Simulation summary

BaBr2 (Pbca) | r2SCAN+U, at the ground state's structure | estimated depth of the Eu²⁺ 5d level below the conduction band minimum: 1.11 eV
BaCaSiSeS3 (Pnma) | r2SCAN+U, at the ground state's structure | estimated depth of the Eu²⁺ 5d level below the conduction band minimum: 0.66 eV
NaLiCaI4 (P2/m, no. 10) | r2SCAN+U ΔSCF estimate | estimated depth of the Eu²⁺ 5d level below the conduction band minimum: 1.17 eV